Simulation summary

* unsupported 6-cation-layer (001) slab cleaved from ferroelectric o-HfO₂ (Pca21), P along c, 1 F⁻ adsorbed on the P+ surface and 1 F substituting for O on the P− surface per 26 Å²: r2SCAN+rVV10 (remark: not checked against measurements) average cation Bader charge in cation layer 1 (counted from the positive polar surface) 2.63 e, average cation Bader charge in cation layer 2 (counted from the positive polar surface) 2.66 e, average cation Bader charge in cation layer 3 (counted from the positive polar surface) 2.66 e, average cation Bader charge in cation layer 4 (counted from the positive polar surface) 2.66 e, average cation Bader charge in cation layer 5 (counted from the positive polar surface) 2.66 e, average cation Bader charge in cation layer 6 (counted from the positive polar surface) 2.64 e
* t-ZrO₂ (001) slab in vacuum (P42/nmc, 6 cation layers), atomic oxygen chemisorbed as peroxide, 1 per side in each 26 Å² surface cell, axes of the 3.6 × 3.6 × 5.2 Å cell: r2SCAN+rVV10 (remark: not checked against measurements) mean QTAIM charge of the cations in cation plane 1 from the surface (top and bottom averaged) 2.62 e, mean QTAIM charge of the cations in cation plane 2 from the surface (top and bottom averaged) 2.68 e, mean QTAIM charge of the cations in cation plane 3 from the surface (top and bottom averaged) 2.68 e
* unsupported 6-cation-layer (001) slab cleaved from ferroelectric o-Hf₀.₅Zr₀.₅O₂ (Pca21), polar axis c, Hf and Zr in alternate planes, at -1.5% biaxial strain, with 1 × (OH⁻ added on the positive face and H⁺ added on the negative face) per 26 Å² cell: r2SCAN+rVV10 (remark: not checked against measurements) average cation Bader charge in cation layer 1 (counted from the positive polar surface) 2.63 e, average cation Bader charge in cation layer 2 (counted from the positive polar surface) 2.67 e, average cation Bader charge in cation layer 3 (counted from the positive polar surface) 2.67 e, average cation Bader charge in cation layer 4 (counted from the positive polar surface) 2.67 e, average cation Bader charge in cation layer 5 (counted from the positive polar surface) 2.67 e, average cation Bader charge in cation layer 6 (counted from the positive polar surface) 2.62 e
* free-standing α-Al₂O₃(10-10) thin film (corundum, R-3c, 9 cation layers), indices based on a 4.8 × 4.8 × 13.0 Å unit cell, bare surfaces: r2SCAN+rVV10 (remark: not checked against measurements) mean QTAIM charge of the cations in cation plane 1 from the surface (top and bottom averaged) 2.49 e, mean QTAIM charge of the cations in cation plane 2 from the surface (top and bottom averaged) 2.51 e, mean QTAIM charge of the cations in cation plane 3 from the surface (top and bottom averaged) 2.51 e, mean QTAIM charge of the cations in cation plane 4 from the surface (top and bottom averaged) 2.52 e, mean QTAIM charge of the cations in cation plane 5 from the surface (top and bottom averaged) 2.52 e